Simulation summary

At the r2SCAN+rVV10 level, a ferroelectric Pca2_1 Hf<sub>0.5</sub>Zr<sub>0.5</sub>O<sub>2</sub>(001) film sandwiched between W(110) electrodes under short-circuit conditions (8 cation planes thick, ordered alloy, bcc W strained to fit the film, abrupt single-domain model, polarization counted from cubic fluorite, with Ti in place of all the outermost cations at its top interface, polarized away from the top interface) (remark: not checked against measurements) shows an E<sub>⊥</sub> in the film (normal to the film plane, negative if opposing P) of 0.9 MV/cm.